DFT results

- NiPtSi₂ (space group No. 99), (110) surface plane, 9.2 Å film: vdW-DF2 density of states within about 0.2 eV of the Fermi level 0.226 states/eV per atom
- CoPd (space group No. 187), (11-20) surface plane, 5.3 Å film: PBE density of states within about 0.2 eV of the Fermi level 1.340 states/eV per atom, spin polarisation near the Fermi level -78.99 %, largest spin moment on one atom 2.061 μB
- FeB-type SiTi (space group No. 62), (001) surface plane, 9.9 Å film: PBEsol density of states within about 0.2 eV of the Fermi level 0.811 states/eV per atom
- Ti2GaSi, (010) film, about 10 Å thick (on the ordered crystal's own axes): PBEsol (remark: doubtful: a missing or small moment may come from starting with too little spin, or none) density of states within about 0.2 eV of the Fermi level 1.082 states/eV per atom
- rutile VO2 (space group P42/mnm): PBEsol density of states within about 0.2 eV of the Fermi level 0.502 states/eV per atom, spin polarisation near the Fermi level 83.29 %, largest spin moment on one atom 0.801 μB
- AlAuMn₂ (space group No. 47), (110) surface plane, 4.5 Å film: PBEsol density of states within about 0.2 eV of the Fermi level 0.959 states/eV per atom, spin polarisation near the Fermi level -52.26 %, largest spin moment on one atom 3.482 μB
- HfSeTe (space group No. 156), free-standing 2D crystal, 4 layers: r²SCAN density of states within about 0.2 eV of the Fermi level 0.144 states/eV per atom
- L10 AlTi, (110) surface plane, 8.0 Å film: r²SCAN density of states within about 0.2 eV of the Fermi level 1.025 states/eV per atom
- AsAuBiBr (space group No. 160), free-standing 2D crystal, 3 layers: revPBE+D3(BJ) density of states within about 0.2 eV of the Fermi level 0.147 states/eV per atom
- β-BFe (space group No. 62), (001) surface plane, 5.9 Å film: LDA density of states within about 0.2 eV of the Fermi level 0.689 states/eV per atom, spin polarisation near the Fermi level -47.39 %, largest spin moment on one atom 1.800 μB
- B1 InN, (110) surface plane, 9.8 Å film: revPBE+D3(BJ) density of states within about 0.2 eV of the Fermi level 0.140 states/eV per atom
- Al₂Ti, film with its surfaces parallel to the (001) planes, about 12 Å thick: PW91 density of states within about 0.2 eV of the Fermi level 0.459 states/eV per atom
- C₅W₆ (space group No. 12), (110) surface plane, 4.4 Å film: LDA density of states within about 0.2 eV of the Fermi level 0.575 states/eV per atom
- δ′-Ti2N (space group I41/amd), (110) surface, 4.4 Å film: PBE density of states within about 0.2 eV of the Fermi level 1.312 states/eV per atom
- Cu₃Ni₂ (space group No. 166): r²SCAN density of states within about 0.2 eV of the Fermi level 0.639 states/eV per atom
- SnSi2 (space group I41/amd), (110) surface, 8.7 Å film: PBE density of states within about 0.2 eV of the Fermi level 0.512 states/eV per atom
- NbAsP, (100) film, about 8 Å thick (on the ordered crystal's own axes), with Sb for the outermost As: optB86b-vdW density of states within about 0.2 eV of the Fermi level 0.472 states/eV per atom
- FePt2Ni (space group Pmmm), (110) surface, 8.6 Å film: RPBE density of states within about 0.2 eV of the Fermi level 1.033 states/eV per atom, spin polarisation near the Fermi level -56.40 %, largest spin moment on one atom 3.234 μB
- dhcp Co: rSCAN density of states within about 0.2 eV of the Fermi level 0.689 states/eV per atom, spin polarisation near the Fermi level -63.28 %, largest spin moment on one atom 1.899 μB; vs experiment: Co (phase not stated): ordered moment = 1.71 μB (for Co, net of 3d and 4s parts, neutron diffraction)
- Cr2TiS4 (space group C2/m), (001) surface, 15.8 Å film: PBEsol density of states within about 0.2 eV of the Fermi level 0.638 states/eV per atom, spin polarisation near the Fermi level 21.83 %, largest spin moment on one atom 2.397 μB
- Al₂C₂Ca (space group No. 10), (110) surface plane, 7.5 Å film: PBE density of states within about 0.2 eV of the Fermi level 0.283 states/eV per atom
- HfMoN₂ (space group No. 187), (11-20) surface plane, 4.5 Å film: BLYP density of states within about 0.2 eV of the Fermi level 0.550 states/eV per atom
- 2H-TaS2 (space group P63/mmc): PBE+D3(BJ) density of states within about 0.2 eV of the Fermi level 0.745 states/eV per atom
- Al₅Cu₃Ni₂ (space group No. 8), (010) surface plane, 8.0 Å film: r²SCAN (remark: doubtful) density of states within about 0.2 eV of the Fermi level 0.422 states/eV per atom
- C₂TaW (space group No. 12), (010) surface plane, 7.8 Å film: PBEsol density of states within about 0.2 eV of the Fermi level 0.448 states/eV per atom
- PtPdSi2 (space group P21/m), (010) surface, 7.1 Å film: PBEsol density of states within about 0.2 eV of the Fermi level 0.360 states/eV per atom
- Pd₂Si₂Th (space group No. 139), (100) surface plane, 4.2 Å film: PBEsol density of states within about 0.2 eV of the Fermi level 0.624 states/eV per atom
- 3C-Ag, (111) surface plane, 11.7 Å film: PBE density of states within about 0.2 eV of the Fermi level 0.277 states/eV per atom
- eta-AuSn₄ (space group No. 68), (010) surface plane, 11.8 Å film: PBEsol (remark: doubtful) density of states within about 0.2 eV of the Fermi level 0.520 states/eV per atom
- KFe2As2 (space group I4/mmm), (101) surface, 3.6 Å film: PBEsol density of states within about 0.2 eV of the Fermi level 0.632 states/eV per atom, spin polarisation near the Fermi level -73.89 %, largest spin moment on one atom 2.070 μB
- 2H-Br₂La, free-standing 2D crystal, 1 layer: r²SCAN+D3(BJ) density of states within about 0.2 eV of the Fermi level 1.465 states/eV per atom
- B₆La (space group No. 221): r²SCAN density of states within about 0.2 eV of the Fermi level 0.119 states/eV per atom